Calculated properties

When oxygen atoms inserted at random interstitial positions in tetragonal copper dialuminide (I4/mcm) (11.9 for every 100 atomic sites of the perfect crystal) is calculated with GGA-PBEsol (remark: a cell changed shape, which a film might not allow), the typical spacing from one oxygen atom to the closest other oxygen atom is 4.45 Å, the typical interatomic distance from oxygen to the closest copper atom is 3.11 Å, the typical interatomic distance from oxygen to the closest aluminum atom is 1.89 Å, the typical spacing from one copper atom to the closest other copper atom is 2.36 Å, the typical interatomic distance from copper to the closest aluminum atom is 2.52 Å and the typical spacing from one aluminum atom to the closest other aluminum atom is 2.74 Å.

We ran GGA-PBEsol on Ru65O35 (amorphous) (quenched from the melt) (remark: not fully relaxed; a learned potential made the glass) and found that its typical nearest-neighbor distance r_NN among O atoms is 2.53 Å, its typical O–Ru distance (closest Ru to each O) is 1.96 Å and its typical nearest-neighbor distance r_NN among Ru atoms is 2.52 Å.

When randomly placed O atoms on N sites in ZrN (Fm-3m) (2.9 per 100 lattice sites, or 6% of the N sites) is calculated with GGA-PBEsol, the typical spacing from one oxygen atom to the closest other oxygen atom is 4.85 Å, the typical interatomic distance from oxygen to the closest nitrogen atom is 3.19 Å, the typical interatomic distance from oxygen to the closest zirconium atom is 2.33 Å, the typical spacing from one nitrogen atom to the closest other nitrogen atom is 3.21 Å, the typical interatomic distance from nitrogen to the closest zirconium atom is 2.27 Å and the typical spacing from one zirconium atom to the closest other zirconium atom is 3.17 Å.

We ran GGA-PBEsol on randomly placed O atoms on C sites in WC (P-6m2) (5.9 per 100 lattice sites, or 12% of the C sites) and found that its typical spacing from one oxygen atom to the closest other oxygen atom is 2.87 Å, its typical interatomic distance from oxygen to the closest carbon atom is 2.82 Å, its typical interatomic distance from oxygen to the closest tungsten atom is 2.20 Å, its typical spacing from one carbon atom to the closest other carbon atom is 2.83 Å, its typical interatomic distance from carbon to the closest tungsten atom is 2.17 Å and its typical spacing from one tungsten atom to the closest other tungsten atom is 2.81 Å.

We ran GGA-PBEsol on randomly placed interstitial O atoms in RuAl (Pm-3m) (6.1 per 100 lattice sites) and found that its typical spacing from one oxygen atom to the closest other oxygen atom is 3.93 Å, its typical interatomic distance from oxygen to the closest aluminum atom is 1.82 Å, its typical interatomic distance from oxygen to the closest ruthenium atom is 2.14 Å, its typical spacing from one aluminum atom to the closest other aluminum atom is 2.90 Å, its typical interatomic distance from aluminum to the closest ruthenium atom is 2.56 Å and its typical spacing from one ruthenium atom to the closest other ruthenium atom is 2.94 Å.

When oxygen atoms inserted at random interstitial positions in orthorhombic rhodium silicide (Pnma) (3.0 for every 100 atomic sites of the perfect crystal) is calculated with GGA-PBEsol (remark: many defects may have changed form on relaxing), the typical spacing from one oxygen atom to the closest other oxygen atom is 5.37 Å, the typical interatomic distance from oxygen to the closest rhodium atom is 2.04 Å, the typical interatomic distance from oxygen to the closest silicon atom is 1.74 Å, the typical spacing from one rhodium atom to the closest other rhodium atom is 2.83 Å, the typical interatomic distance from rhodium to the closest silicon atom is 2.38 Å and the typical spacing from one silicon atom to the closest other silicon atom is 2.67 Å.

We ran GGA-PBEsol on amorphous Ru30Al45O25 (melt-quenched) (remark: its elements have begun to separate, so it may depend on the cell's size; a learned potential made the glass) and found that its typical nearest-neighbor distance r_NN among O atoms is 2.57 Å, its typical O–Ru distance (closest Ru to each O) is 3.40 Å, its typical O–Al distance (closest Al to each O) is 1.78 Å, its typical nearest-neighbor distance r_NN among Ru atoms is 2.54 Å, its typical Ru–Al distance (closest Al to each Ru) is 2.47 Å and its typical nearest-neighbor distance r_NN among Al atoms is 2.74 Å.